Compound & Symmetry & Case & Method & r.m.s. atomic displacement √⟨u²⟩ relative to the lattice sites [Å] & Largest principal lattice strain in any cell vs. the perfect crystal at the same volume (±2 points) [%] \\
\hline
Ru & P6$_3$/mmc, hexagonal & random distribution of I on the Ru sublattice, 6.2 per 100 lattice sites & DFT (PBEsol) & 0.08 & 0.6 \\